Computed values

We ran GGA-PBEsol on hexagonal Mn₃Sn (P6₃/mmc) (remark: without LO-TO splitting) and found that its highest zone-center phonon is 289 cm⁻¹.